Simulation summary

1. isolated Mn adatom on Rh(110): PBEsol adatom–surface-atom exchange energy 0.159 eV